tetragonal Zr₄CuAg [P4/mmm]; DFT-PBEsol (remark: without LO-TO splitting); highest-frequency Γ mode without LO–TO splitting: 207 cm⁻¹
tetragonal ScZrTaO₆ [P4₂nm], ε_biax = -1.2% in the (001) plane; DFT-PBEsol; average volume per atom: 11.9 Å³ per atom